{"formula": "MgZnCd4O6", "sg": "No. 8", "xc": "DFT (PBE)", "alloy formation enthalpy from the Cm parent compounds MgZn5O6 and MgCd5O6 [meV atom⁻¹]": 4.096}